Computed values

thallium(I) fluoride (TlF) [Pbcm, no. 57] by r2SCAN+rVV10 -> C11 32.8 GPa, C12 13.4 GPa, C13 13.3 GPa, C22 27.3 GPa, C23 25.6 GPa, C33 48.7 GPa
CeReB₄ [Pbam, no. 55] by r²SCAN -> C11 512 GPa, C12 90.7 GPa, C13 122 GPa, C22 513 GPa, C23 125 GPa, C33 468 GPa
ScIrGa₄Al [P4/mmm, no. 123] by r²SCAN -> C11 198 GPa, C12 39.6 GPa, C13 83.7 GPa, C33 183 GPa, C44 56.2 GPa, C66 30.7 GPa
MnPO₄·H₂O [C2/c, no. 15] by r2SCAN+U -> C11 157 GPa, C12 83.9 GPa, C13 44.3 GPa, C22 126 GPa, C23 33.7 GPa, C33 97.0 GPa